First-principles data

formula	symmetry	method	result
Na3LaBi2S6	C2/m	r²SCAN	46 component of the elastic stiffness tensor in Voigt notation 4.7 GPa
Zn₅AgY₆	Cmmm	r²SCAN	44 component of the elastic stiffness tensor in Voigt notation 43.7 GPa; 55 component of the elastic stiffness tensor in Voigt notation 45.3 GPa; 66 component of the elastic stiffness tensor in Voigt notation 24.9 GPa